crystal; space group; system; theory; remark; result
manganese(II) molybdate (MnMoO4); P4/nbm; -; PBEsol+DMFT; not the ground state; "maximum long-time d-shell magnetic moment in the paramagnetic phase 4.830 Bohr magnetons; highest instantaneous on-site magnetic moment of the d electrons 4.848 Bohr magnetons"
Ni4SiGe; Pmn21; -; PBEsol+DMFT; -; "maximum long-time d-shell magnetic moment in the paramagnetic phase 0.039 Bohr magnetons; highest instantaneous on-site magnetic moment of the d electrons 0.975 Bohr magnetons; quasi-particle mass in units of the bare band mass 1.249"
Nb2NiSb; P21/m; -; PBEsol+DMFT; -; "maximum long-time d-shell magnetic moment in the paramagnetic phase 0.114 Bohr magnetons; highest instantaneous on-site magnetic moment of the d electrons 1.747 Bohr magnetons; quasi-particle mass in units of the bare band mass 1.224"
MgTiCdGa; Pmmm; -; PBEsol+DMFT; -; "maximum long-time d-shell magnetic moment in the paramagnetic phase 0.355 Bohr magnetons; highest instantaneous on-site magnetic moment of the d electrons 1.771 Bohr magnetons; quasi-particle mass in units of the bare band mass 1.335"
Mn4CoIr7Al4; P-43m; -; PBEsol+DMFT; -; "maximum long-time d-shell magnetic moment in the paramagnetic phase 3.608 Bohr magnetons; highest instantaneous on-site magnetic moment of the d electrons 3.768 Bohr magnetons"
Hf3MoC2N2; R-3m; -; PBEsol+DMFT; -; "maximum long-time d-shell magnetic moment in the paramagnetic phase 0.102 Bohr magnetons; highest instantaneous on-site magnetic moment of the d electrons 1.745 Bohr magnetons; quasi-particle mass in units of the bare band mass 1.055"
NbSn2Te3SSe2; Cm; -; PBEsol+DMFT; -; "maximum long-time d-shell magnetic moment in the paramagnetic phase 0.152 Bohr magnetons; highest instantaneous on-site magnetic moment of the d electrons 1.687 Bohr magnetons; quasi-particle mass in units of the bare band mass 1.060"
Co2Pd2Cu3; Imm2; -1% uniaxial strain along [100]; PBEsol+DMFT; -; "maximum long-time d-shell magnetic moment in the paramagnetic phase 1.672 Bohr magnetons; highest instantaneous on-site magnetic moment of the d electrons 1.873 Bohr magnetons"